First-principles data

Formula & Space group & System & Method & Remark & Result \\
\hline
Mg2SnSe4 & P4122 & interstitial Ag & r²SCAN+rVV10 & in a cell of 28 atoms, may include the filling of a band & binding energy for single-Ag insertion -0.83 eV \\
Cd$_{30}$SnSe$_{21}$S$_{11}$ & Cm, monoclinic & Ag$_\text{i}$ & r²SCAN+rVV10 & may include the filling of a band & binding energy for single-Ag insertion 0.09 eV \\
Cd14TiTe16 & P-42m & interstitial Ag & r²SCAN+rVV10 & - & binding energy for single-Ag insertion -0.10 eV; lattice volume expansion due to a single silver interstitial 21.6 Å³; Δμ$_{tot}$ of the cell upon incorporation of a single Ag atom 1 μB \\
GaSnF$_7$ & Imma, orthorhombic & Ag$_\text{i}$ & DFT (r2SCAN) & may include the filling of a band & binding energy for single-Ag insertion -1.62 eV \\
BaVF$_7$ & Pa-3, cubic & Ag$_\text{i}$ & DFT (r2SCAN) & may include the filling of a band & binding energy for single-Ag insertion -0.55 eV \\
In$_4$TiSe$_4$S$_4$ & R3m, rhombohedral & Ag$_\text{i}$ & r²SCAN+rVV10 & may include the filling of a band & binding energy for single-Ag insertion -0.48 eV \\
TlMg$_3$In$_5$Te$_{12}$ & C2, monoclinic & Ag$_\text{i}$ & r²SCAN+rVV10 & may include the filling of a band & binding energy for single-Ag insertion -0.55 eV \\
MgTe & F-43m & interstitial Ag & r²SCAN+rVV10 & - & binding energy for single-Ag insertion -2.15 eV; lattice volume expansion due to a single silver interstitial 10.0 Å³; Δμ$_{tot}$ of the cell upon incorporation of a single Ag atom 1 μB \\